Calculated properties

Crystal, Symmetry, System, Theory, Remark, Result
Pd₂SiGe(010) surface, Pmc2₁, 6.2 Å thick film, r2SCAN, doubtful, density of states within about 0.2 eV of the Fermi level 0.320 states/eV per atom
InBi, P4/nmm, -, PBEsol, -, density of states within about 0.2 eV of the Fermi level 0.293 states/eV per atom; mean Fermi velocity 6.451 10⁵ m/s
Zr3Ti2N5, C2/m, "(100) surface, 10.6 Å film", PBEsol, -, density of states within about 0.2 eV of the Fermi level 0.440 states/eV per atom
TiSnS₄, C2/m, -, PBE+D3(BJ), -, density of states within about 0.2 eV of the Fermi level 0.169 states/eV per atom
RuCuBC, Amm2, -, PBEsol, -, density of states within about 0.2 eV of the Fermi level 0.451 states/eV per atom; mean Fermi velocity 3.514 10⁵ m/s
MgZrRuGa(110) surface, F-43m, 9.1 Å thick film, PBE, -, density of states within about 0.2 eV of the Fermi level 0.673 states/eV per atom
NbMoAs₄, C2/m, -, r²SCAN+rVV10, -, density of states within about 0.2 eV of the Fermi level 0.536 states/eV per atom
K₂RhF₆, -, "(10-10)-oriented film, ~10 Å thick", AM05, -, density of states within about 0.2 eV of the Fermi level 0.820 states/eV per atom; spin polarisation near the Fermi level -96.40 %; largest spin moment on one atom 0.644 μB
Cu2Al3, I4/mmm, -, r2SCAN, -, density of states within about 0.2 eV of the Fermi level 0.321 states/eV per atom
AuCu, -, "(110)-oriented film, roughly 10 Å in thickness, outermost Au sites occupied by Ni", LDA, doubtful, density of states within about 0.2 eV of the Fermi level 0.477 states/eV per atom
WMoTe4, Pmn21, "sheet, 2 layers", PBE+D3(BJ), -, density of states within about 0.2 eV of the Fermi level 0.233 states/eV per atom
NiAs-type LaI(11-20) surface, -, 4.0 Å thick film, r²SCAN+rVV10, -, density of states within about 0.2 eV of the Fermi level 1.772 states/eV per atom
bcc Fe(001) surface, -, 5.7 Å thick film, r2SCAN, -, density of states within about 0.2 eV of the Fermi level 0.975 states/eV per atom; spin polarisation near the Fermi level -72.60 %; largest spin moment on one atom 3.148 μB
B2 PtAl(110) surface, -, 15.3 Å thick film, optB88-vdW, -, density of states within about 0.2 eV of the Fermi level 0.372 states/eV per atom
CoFe(110) surface, Pm-3m, 3.9 Å thick film, revPBE, -, density of states within about 0.2 eV of the Fermi level 0.572 states/eV per atom; spin polarisation near the Fermi level -42.86 %; largest spin moment on one atom 2.763 μB
TiGeSi(010) surface, Imm2, 7.0 Å thick film, LDA, -, density of states within about 0.2 eV of the Fermi level 0.617 states/eV per atom
GeSb₂Te₄(10-11) surface, R-3m, 11.0 Å thick film, PBEsol, doubtful, density of states within about 0.2 eV of the Fermi level 0.247 states/eV per atom
BaCuGaP2, I-4m2, -, PBE, doubtful, density of states within about 0.2 eV of the Fermi level 0.102 states/eV per atom
NbW(010) surface, Cmme, 4.6 Å thick film, PBE, -, density of states within about 0.2 eV of the Fermi level 1.198 states/eV per atom
VGeSn, Fdd2, -, rVV10, -, density of states within about 0.2 eV of the Fermi level 0.677 states/eV per atom; spin polarisation near the Fermi level 30.65 %; largest spin moment on one atom 0.633 μB
Li2AgSn, Fm-3m, "(110) surface, 4.6 Å film", PBE, -, density of states within about 0.2 eV of the Fermi level 0.438 states/eV per atom
VTaC2, R-3m, -, PBE, -, density of states within about 0.2 eV of the Fermi level 0.391 states/eV per atom; mean Fermi velocity 5.071 10⁵ m/s
CoNiGe2, Pmc21, "(010) surface, 17.6 Å film", PBEsol, -, density of states within about 0.2 eV of the Fermi level 0.369 states/eV per atom
Fe4Co, C2/c, "(001) surface, 6.6 Å film", r2SCAN, doubtful, density of states within about 0.2 eV of the Fermi level 1.885 states/eV per atom